- tetragonal In2PdNi intermetallic [P4/mmm], on the lattice of Mg2PdNi: PBEsol DOS near E_F (about ±0.2 eV) 0.389 states/eV per atom, mean carrier speed at the Fermi energy 8.037 10⁵ m/s, maximum site-projected spin moment 0.000 Bohr magnetons
- tetragonal As4CdGe2Mg [I-4], +1% uniaxial strain along [100]: HSE06 theoretical band gap 0.99 eV
- rhombohedral PbSSeSn [R-3m]: PBEsol volume per atom 26.0 Å^3/atom
- VNb2Mn3 [P4/mmm]: PET-OMat-S (machine-learned potential) elastic stiffness constant C44 66.46 GPa, Poisson's ratio (Hill) 0.313, polycrystalline longitudinal sound velocity 6.327 km s⁻¹, S-wave velocity of the polycrystalline material 3.301 km s⁻¹, Debye temperature (elastic) 460.1 K
- monoclinic GaMnO8P2 [C2]: r2SCAN+rVV10 magnetization M 0.33 μB per atom
- monoclinic SrCaPtAu intermetallic [C2]: optPBE-vdW DOS near E_F (about ±0.4 eV) 0.389 states/eV per atom
- tetragonal LaPdInGa2 intermetallic [I-4m2], on the lattice of LaPdHgGa2: r2SCAN min. optical phonon freq. at Γ (imag. as negative) 33.84 cm-1
- tetragonal Hf4RhZn intermetallic [P4/mmm], +3% biaxial strain in the (001) plane, other dimensions held: HSE06 min. optical phonon freq. at Γ (imag. as negative) 52.89 cm-1
- orthorhombic Mo2Cu3Ag3 intermetallic [Amm2]: r2SCAN+SOC volume per atom 14.9 Å^3/atom
- L12 AgPt3 [Pm-3m], -1.6% uniaxial strain along [001]: PBEsol mean carrier speed at the Fermi energy 4.311 10⁵ m/s, energy difference ΔE with respect to the unstrained lattice 1.438 meV/atom, uniaxial stress (tension positive) -1.878 GPa
- MgCuTeF [P4/nmm]: PBEsol bulk modulus B_0 72 GPa
- tetragonal Hf3Ir2Cu intermetallic [P4/mmm]: SevenNet-l3i5 (machine-learned potential) (remark: doubtful: it relaxed to a cell whose proportions differ from the given one's by over 8%) min. optical phonon freq. at Γ (imag. as negative) 46.67 cm-1
- tetragonal zirconium palladium arsenide Zr3Pd4As4 [I-42m], on the lattice of Zr3Pd4Sb4: PET-OMAD-S (machine-learned potential) (remark: without LO-TO splitting) highest phonon wavenumber at q = 0 (without LO–TO splitting) 185 cm-1
- monoclinic yttrium lutetium gallium boride Y3LuGa3B [Cm]: r2SCAN volume per atom 21.7 Å^3/atom
- Ta2Zr2GeSi [P4mm]: PET-MAD-S 1.6 (machine-learned potential) (remark: without LO-TO splitting) highest phonon wavenumber at q = 0 (without LO–TO splitting) 381 cm-1
- monoclinic beryllium zinc cadmium selenide Be2ZnCdSe4 [Pm]: PBEsol volume per atom 20.6 Å^3/atom
- monoclinic Ag2HgSe3SiTe [Cm], -0.75% biaxial strain in the (001) plane: PBEsol volume per atom 26.2 Å^3/atom
- hexagonal barium strontium gallium silicide Ba3SrGa4Si4 [P-6m2]: PBEsol (remark: doubtful) unit cell dimension a 8.404 Å, min. Ga–1NN distance 2.416 Å, d_max from Ga to its first coordination shell 2.438 Å
- orthorhombic CGe3Si2 [Imm2]: LDA formation energy from the elements 0.32 eV/atom
- tetragonal NbPdPt intermetallic [I4mm]: PET-OMat-S (machine-learned potential) G_H 51.46 GPa, aggregate Young's modulus Y (VRH) 142.4 GPa, Poisson's ratio (Hill) 0.384
- Mn2Hg2STe3 [R3m]: LDA (remark: doubtful: it includes the strain energy of another functional's geometry) formation energy from the elements 0.07 eV/atom
- Ti3NbC2N2 [Cmmm]: r2SCAN DOS near E_F (about ±0.2 eV) 0.355 states/eV per atom
- monoclinic Al5As2N2P [Cm]: PBEsol (remark: without LO-TO splitting) highest phonon wavenumber at q = 0 (without LO–TO splitting) 632 cm-1
- orthorhombic Cu2SiSrTe4 [I222]: PBEsol (remark: doubtful: it relaxed to a cell whose proportions differ from the given one's by over 8%; without LO-TO splitting) highest phonon wavenumber at q = 0 (without LO–TO splitting) 341 cm-1